formula  space group  method  bare Drude plasma energy [eV]  lowest bare plasma energy over all polarisations [eV]  lowest volume plasmon energy Ep [eV]  quasi-static Q_LSPR (−ε1/ε2) at 633 nm  solar absorptance at zero transmittance [%]  T_vis of a 10 nm film [%]
Ba2Pt intermetallic  P-3m1  r2SCAN+rVV10  2.63  2.50  5.94  0.32  56  56